We ran r²SCAN on the O-doped Cu Σ3(110) twist GB (interstitial site 1) and found that its segregation energy normalized by the number of defects is -0.77 eV, its GB energy is 0.37 J m⁻², its GB expansion e$_{GB}$ is 0.474 Å and its specific GB resistivity γ is 0.616 fΩ m².